{"formula": "GeO2(110) (P42/mnm) covered by Ba2In2O5(100) (Ima2)", "xc": "r2SCAN+rVV10 with HSE06 band edges", "valence offset (film less substrate) [eV]": 3.09, "conduction offset (film less substrate) [eV]": 1.52}
{"formula": "SrSe(100) (Fm-3m) covered by Ag2BaGeS4(001) (I-42m)", "xc": "r2SCAN+rVV10 with HSE06 band edges", "valence offset (film less substrate) [eV]": 0.266, "conduction offset (film less substrate) [eV]": -1.05}
{"formula": "Sc2Se3(001) (Fddd) covered by TaRuSb(110) (F-43m)", "xc": "r2SCAN+rVV10 with HSE06 band edges", "valence offset (film less substrate) [eV]": 0.401, "conduction offset (film less substrate) [eV]": 0.398}
{"formula": "CuBSe2(110) (I-42d) covered by MgBe2N2(10-11) (P-3m1)", "xc": "r2SCAN+rVV10 with HSE06 band edges", "valence offset (film less substrate) [eV]": 0.365, "conduction offset (film less substrate) [eV]": 3.45}